DFT results

Within r2SCAN+D4, GaZn2SrSi (I4mm) (+0.8% strain applied along the [100] axis) is found to have an atomic volume of 19.3 Å³ per atom.

Within MACE-MPA-0 (machine-learned potential), TiNiCuAl (F-43m) (+1% biaxial strain in the (001) plane) is found to have an atomic volume of 13.3 Å³ per atom.

PtV5 (Cmmm) was studied in MACE-MPA-0 (machine-learned potential), where its atomic volume equals 13.7 Å³ per atom.

Within DFT (LDA), SnMg3Se4 (I-42m) is found to have an atomic volume of 28.3 Å³ per atom.